Task: estimate the transition-state theory on optB88-vdW//r2SCAN+rVV10 result for the reaction Hf(NMe2)4 → C8H23HfN4* + H* (by C-H scission; Hf(NMe2)4 = tetrakis(dimethylamido)hafnium) at a full inhibitor layer of 3-hexyne (bound by hexyne → C6H9* + ½ H2; 3.2 per nm²), less one molecule per cell, on clean (0001) facet of Ru (1.57 nm² periodic slab, gas held at 10 Pa) (remark: not checked against measurements; with estimated vibrations).
Answer: Arrhenius activation energy of the reaction from the adsorbed state (250 °C) 0.90 eV, log10 of the rate constant of the reaction from the adsorbed state in s⁻¹ (250 °C) 0.0, log10 of the reverse rate constant in s⁻¹ (250 °C) 8.9 and log10 of the reaction probability per collision (250 °C) -12.1

Q: What does optB88-vdW//r2SCAN+rVV10 give for bis(cyclopentadienyl)dihydridomolybdenum adsorbed on a full inhibitor layer of acetylacetone (enol) (bound by Hacac + NH2* → C5H7O2* + NH3; 3.4 per nm²) on a-Si₃N₄ with an areal density of 4.3 per nm² for NH₂ and 4.3 per nm² for NH (1.16 nm² periodic slab model) (remark: not checked against measurements; one patch of a glass that a learned potential made; the slab has a lower form)?
A: The molecular adsorption energy (negative if bound) is -0.82 eV.

Q: What does CCSD(T)//ωB97X-D3(BJ) give for the gas-phase dissociation Nb(OEt) → Nb + OEt (remark: not checked against measurements; a structure keeps a stray imaginary mode)?
A: The bond dissociation energy at 0 K is 4.32 eV.

Q: What does PBEsol + Landauer transport give for Cl at the Σ11 (113)[11̄0] symmetric tilt grain boundary in fcc Rh (substitutional solute on the Rh site, 2.78 atoms nm⁻²) (remark: the same calculation in r2SCAN missed its lab check on pure metals' clean boundaries)?
A: The specific resistance added to the clean boundary's is 0.129 fΩ m², the specific resistance is 0.330 fΩ m², the mean electron reflection probability is 43.6 % and the Landauer conductance per area is 1.322 ×10¹⁵ S/m².

Q: What does rev-vdW-DF2 give for the elementary step CH₃N(CH₂)CH₂O* + * → CH₃N(CH₂)CH₂* + O* on Cu(111) (remark: this method missed its lab check; no saddle was found on the path)?
A: The energy of the proposed path's top above the adsorbed reactant is 0.57 eV.

Task: estimate the HSE06 result for a vacancy of Si in 3C-SiC [F-43m] (3C polytype, charge +1, spin 1/2, about C2v symmetry, nucleus: C with 3 Si at 1.86 to 1.87 Å, 3.44 Å from the atom with the most spin, mean of 2 alike) (remark: a lower, rearranged state exists; the state is in doubt; may be spin-contaminated).
Answer: isotropic ¹³C hyperfine coupling a -38.9 MHz, axial ¹³C hyperfine coupling b (A∥ = a + 2b) -30.6 MHz, net spin on the atom (in its Voronoi cell) -0.360 electrons, net s spin on the atom (in its PAW sphere) -0.011 electrons and net p spin on the atom (in its PAW sphere) -0.168 electrons

Task: estimate the PBEsol on r2SCAN geometries result for one impact of a neutral 25 eV Ar atom on amorphous SiO2 with 4.1 Si-CH3 per nm² (incident along the normal, aimed at a point 0.1 Å from the highest Si atom, on a line that passes 1.28 Å from H 1.7 Å above the top and 1.40 Å from C 0.8 Å above the top, slab at 0 K, at the moment of the greatest force on the projectile) (remark: not checked against measurements; one trajectory, not a mean; a learned potential made the glass).
Answer: potential energy (relative to the slab at rest and the projectile far away) 12.55 eV

Q: What does r2SCAN on rescaled PBEsol geometries give for a free-standing (111) slab, 0.8 nm thick, of cubic cobalt metal (Co) [Fm3̄m, cubic] ([101̄] transport, 4 ML slab, 300 K) (remark: not checked against measurements; a lower magnetic state may have been missed)?
A: The ballistic conductance per width is 13.1 G₀/nm, the ballistic conductance per cross-sectional area is 1.25 ×10¹⁵ S/m², the ratio to the bulk's ballistic conductance per area is 0.965, the ratio to the bulk's conductivity (at the same constant relaxation time) is 0.908 and the share of the ballistic conductance in the majority spin channel is 46 %.

Q: What does one-shot HSE06 on r2SCAN+rVV10 orbitals and geometries give for a free-standing (101) film of 8 cation layers cut from polar orthorhombic (Pca21) HfO2 (polar axis c, with 2 × (O replaced by 2 F) on each face per 36 Å² cell) (remark: not checked against measurements; it may have no barrier to the lower form; only metastable)?
A: The change in ionisation energy from the bare film (from the bulk band edge, mean of both faces) is 2.42 eV.

Q: What does RPBE at r2SCAN's lattice give for a defect pair of a carbon dopant on an oxygen site and hydrogen at an interstitial site in corundum (aluminium oxide) (q = +3, point group C1)?
A: The bond length C-H (at the defect) is 1.072 Å.

Task: estimate the r2SCAN ΔSCF result for an In atom (neighbours O at 2.10, 2.13, 2.14, 2.15 and 2.17 Å; nearest metal In at 3.19 Å) in amorphous InGaZnO4 (cooled at 270 K/ps) (defect-free, quenched sample 1) (remark: not checked against measurements; a learned potential made the glass).
Answer: core-level In 3d binding-energy shift (relative to its element's mean in the defect-free film) -0.02 eV

Q: What does r2SCAN give for copper at an interstitial site in indium monoarsenide (InAs) (in the q = +1 charge state) (remark: the host's gap nearly or wholly closes in this functional)?
A: The on-site force constant of Cu (softest direction) is 0.9 eV/Å², the on-site force constant of Cu (intermediate direction) is 3.5 eV/Å² and the on-site force constant of Cu (stiffest direction) is 3.5 eV/Å².

Q: What does HSE06 on r2SCAN geometries give for an H atom (neighbours Ga at 1.68 Å (which has 3 O), Ga at 1.74 Å (3 O); nearest O at 2.66 and 2.72 Å) at an O vacancy holding one H (charge 0; as H on metal; the missing O was bonded to 3 Ga; nearest metals Ga at 1.9 Å, Ga at 1.9 Å, Ga at 2.0 Å, Ga at 3.3 Å and Ga at 3.3 Å) in amorphous oxide with a metal composition of In:Ga:Zn = 1:3:2 (remark: a learned potential made the glass; it may ionize in a larger cell; this form is never the stable one in HSE06)?
A: The net s spin on the atom (in its PAW sphere) is 0.006 electrons.

Task: estimate the PBE0-D3(BJ) result for the gas-phase reaction Sn(NEt2)4 + HF → SnF(NEt2)3 + HNEt2 (remark: not checked against measurements).
Answer: reaction enthalpy at 298 K -75.8 kJ/mol and reaction entropy at 298 K and 1 bar 69 J/(mol K)

Task: estimate the HSE06 result for a Si dangling bond (backed by three O) with B in place of the Si near the interface of SiO2 on Si0.75Ge0.25(110) strained to Si (4.3 Å into the amorphous SiO2 from interface 2) (remark: one site in one model).
Answer: net spin moment (charge state 0) 0.00 μB, length of the B atom's shortest bond, to O (charge state 0) 1.35 Å and intrinsic atomic orbital (IAO) charge of the B atom (charge state 0) 0.73 e

Task: estimate the PBEsol result for HfO₂ (polar orthorhombic Pca2₁) doped with Al on 6.25% of the cation sublattice and charge-balanced by vacancies on 1.56% of O sites (0% biaxially strained (111) film, disorder represented by a single Hf₃₀Al₂O₆₃ SQS, concerted polarization flip via Pbcm as the oxygens pass between cations from one side of their plane to the other) (remark: not checked against measurements).
Answer: switching barrier 156.2 meV per formula unit, energy of the reversed state relative to the start, with the dopants left in place 12.2 meV per formula unit and spontaneous polarization (half the charge switched along c) 71.4 μC/cm²

Task: estimate the r2SCAN+rVV10 result for the reaction GeH2(g) + Cl* → GeH2Cl* (insertion in a surface bond) at a surface Si atom on Si(110):Cl (1.25 nm² simulation cell) (remark: includes the strain of a crowded layer).
Answer: length of the new Ge-Si bond in the product 2.39 Å and length of the new Ge-Cl bond in the product 2.18 Å

Task: estimate the harmonic transition-state theory on r2SCAN+rVV10//rev-vdW-DF2 result for Ni(cyclo[C(CHCH₃)CHCHCHCH])* → Ni* + cyclo[C(CHCH₃)CHCHCHCH]* on Si-terminated NiSi₂(111) (remark: the same calculation in rev-vdW-DF2 missed its lab check on barriers; a bond is so stretched that an adsorbate may be little more than its pieces).
Answer: log10 of the forward rate constant in s⁻¹ (200 °C) 11.4, log10 of the forward rate constant in s⁻¹ (300 °C) 11.6 and log10 of the forward rate constant in s⁻¹ (400 °C) 11.7

Q: What does CCSD(T)//ωB97X-D3(BJ) give for the gas-phase dissociative electron attachment e⁻ + SiMeI3 → SiI3 + CH3⁻ (remark: not checked against measurements)?
A: The thermochemical threshold energy at 0 K is 3.56 eV.

Q: What does r2SCAN give for dissolved Ru in TiN [Fm-3m] (rich limits set by the pure elements or spontaneous vacancies, ignoring other compounds) (remark: not checked against measurements)?
A: The equilibrium activation energy of diffusion as an interstitial, from its most stable site (Ti-rich) is 6.20 eV and the equilibrium activation energy of diffusion as an interstitial, from its most stable site (N-rich) is 8.41 eV.

Task: estimate the scalar-relativistic r2SCAN result for an isolated system of one neutral nickel atom and one neutral palladium atom (lowest unrestricted SCF solution located).
Answer: expectation value of S² (1.3 Å apart) 0.00, expectation value of S² (1.4 Å apart) 0.00, expectation value of S² (1.5 Å apart) 2.02, expectation value of S² (1.6 Å apart) 2.01, expectation value of S² (1.8 Å apart) 2.01 and expectation value of S² (2 Å apart) 2.01

Task: estimate the r2SCAN+rVV10 result for Ti-doped tetragonal Hf₀.₅Zr₀.₅O₂ (P42/nmc) with 6.25% of the cation sites substituted (on a (111) polar-phase template at -2% epitaxial strain, in its own energetically favored orientation, one Hf₁₅Zr₁₅Ti₂O₆₄ quasirandom configuration) (remark: the tetragonal cell is distorted, and is tetragonal only on average).
Answer: mean Born effective charge of Ti 5.07 e, mean Born effective charge of Hf 5.24 e, mean Born effective charge of Zr 5.29 e and mean Born effective charge of O -2.63 e

Q: What does PBEsol give for wurtzite Al0.67Sc0.33N with Ga on 16.7% of the cation sites ((0001) film at -3% biaxial strain, one quasi-random Al24Sc16Ga8N48 cell, uniform polarization reversal through the layered hexagonal structure)?
A: The spontaneous polarization (half the charge switched along c) is 129.9 μC/cm².

Q: What does B2GP-PLYP-D3(BJ)//ωB97X-D3(BJ) give for gaseous MoO (name: molybdenum monoxide) (remark: not checked against measurements)?
A: The vertical electron affinity is 1.03 eV.

Task: estimate the r2SCAN result for copper diffusing by the vacancy mechanism in cubic zirconium(III) nitride (ZrN) [Fm3̄m, cubic] (substituting for N, as a complex with a vacant N site).
Answer: Bader charge of Cu (in the lowest state) -1.66 e, magnetic moment of Cu (in the lowest state) 0.0 μB, relaxation volume (in the lowest state) 10.8 Å³ and shortest Cu-Zr distance (in the lowest state) 2.41 Å

Q: What does PBEsol ΔSCF on r2SCAN+rVV10 geometries give for a Cl atom (bonded to 3 Mo of the surface) of the adsorbed product of the step TiCl4 → TiCl3* + Cl* on Mo(110)-(2×1) with 0.5 ML of O in threefold hollow sites (adsorbed at an areal density of 0.89/nm²) (remark: its lab check passed, but had no case like this; the product may have lower forms)?
A: The core-level Cl 2p3/2 binding energy (from the Fermi level, calibrated to one measured line) is 198.95 eV.

Task: estimate the rev-vdW-DF2 result for Ta(CH3NCH2)(N(CH3)2)4 adsorbed on N-terminated ε-TaN(10-11) (remark: some starts fell apart, so it may be short-lived).
Answer: net Bader charge on the adsorbate -0.55 e, work function change on adsorption (one adsorbate per 1.96 nm²) -1.00 eV and highest harmonic wavenumber of the adsorbate 3086 cm-1

Task: estimate the PBEsol on r2SCAN geometries result for the model's 39 N atoms bonded to six Ti in the electrode in a stack of TiN(001)/a-ZrO₂/TiN(001) stack (remark: atoms' shifts narrowly missed their lab check; one small model of the interface; the stack has a lower, rebuilt form).
Answer: mean initial-state N 1s binding-energy shift (relative to the mean line inside the electrode) 0.06 eV, lowest initial-state N 1s binding-energy shift (relative to the mean line inside the electrode) -0.06 eV and highest initial-state N 1s binding-energy shift (relative to the mean line inside the electrode) 0.17 eV

Task: estimate the r2SCAN+rVV10 result for one triplet O2 molecule in amorphous Si4O5N2 (at one cell's bottleneck, in a ring of 6 Si, 3 N and 3 O atoms, centred 1.85 Å from the nearest atom of the undisturbed glass, closest contact O to O 2.47 Å, at the transition state) (remark: a learned potential made the glass; the search can miss sites where the gas takes an electron or reacts).
Answer: Bader charge of the molecule -0.09 e, share of the free molecule's spin that stays on it 0.96, bond length in the molecule 1.225 Å, largest displacement of an atom of the glass 0.62 Å and strain energy of the glass 0.41 eV

Q: What does r2SCAN-D4/SMD//B3LYP-D4 give for the aqueous cleavage of the Si-Si bond of SiH3-SiH3 (a cluster model of silicon) by water (helped by ethylenediamine) (3 additional explicit H₂O, etchant at 1 mol L⁻¹, associative reaction path) (remark: this method missed its lab check; the change with temperature is unreliable)?
A: The log10 of the Eyring rate per bond in s⁻¹ (80 °C, 1 mol/L of etchant) is 1.4.

Q: What does r2SCAN-D4//ωB97X-D3(BJ) give for gaseous HfMe⁻ (triplet, anion of: methylhafnium) (remark: the singlet is spin-contaminated, so the true gap is probably about twice this; more diffuse functions might bind the anion more; the ion is at best metastable)?
A: The electronic energy of the singlet relative to the triplet is 0.12 eV.

Q: What does rev-vdW-DF2 give for subsurface interstitial O under the Al/Sc-terminated Al3Sc(111) surface (the most weakly bound atom of an adsorbed layer of 4.6 O atoms/nm² (4 per cell), with the others left on the surface, most stable site up to 2.15 Å deep) (remark: this method missed its lab check on pure metals)?
A: The energy relative to O on the surface is 0.67 eV.